| crystal | case | theory | remark | result |
|---|---|---|---|---|
| Co at the coincidence interface of Cu(111) with O-terminated α-quartz SiO2(0001) | most stable site, one solute atom per 0.66 nm², matched at 4:1 surface cells, rotated by 0°, SiO2 strained by 2.8% and 2.8% | r2SCAN | an idealized interface, with no sites tried inside the SiO2 | distance between the cobalt solute and its closest oxygen neighbor 1.80 Å; distance between the cobalt solute and its closest copper neighbor 2.40 Å; Co solute charge from Bader analysis 0.90 e; magnetic moment of the Co solute (Hirshfeld) 2.05 μ_B; atomic volume of the Co solute (Voronoi) 13.3 Å³ |
| Co-segregated Ru(0001)/α-quartz SiO2(0001) coincidence interface, O-terminated | most stable solute position, Γ = 1/0.82 atoms/nm², 13:4 interface supercell, twisted by 13.9°, SiO2 lattice strained -0.9% and -0.9% | r2SCAN | an idealized interface, with no sites tried inside the SiO2 | distance between the cobalt solute and its closest oxygen neighbor 1.99 Å; distance between the cobalt solute and its closest ruthenium neighbor 2.51 Å; distance between the cobalt solute and its closest silicon neighbor 2.64 Å; Co solute charge from Bader analysis 0.56 e; magnetic moment of the Co solute (Hirshfeld) 1.97 μ_B; atomic volume of the Co solute (Voronoi) 12.1 Å³ |
| Co substituting for Ru at the metastable form of the coincidence interface of RuAl(110) with O-terminated α-quartz SiO2(0001) | most stable solute position, Γ = 1/1.26 atoms/nm², 10:6 interface supercell, twisted by 0°, SiO2 lattice strained 1.1% and -1% | r2SCAN | an idealized interface, with no sites tried inside the SiO2; the partner has distorted; the clean interface may be only metastable; the host has moments that may be an artifact; the interface was relaxed in a higher electronic state | distance between the cobalt solute and its closest oxygen neighbor 2.17 Å; distance between the cobalt solute and its closest ruthenium neighbor 2.48 Å; distance between the cobalt solute and its closest aluminum neighbor 2.55 Å; distance between the cobalt solute and its closest silicon neighbor 2.75 Å; Co solute charge from Bader analysis 0.39 e; magnetic moment of the Co solute (Hirshfeld) 2.14 μ_B |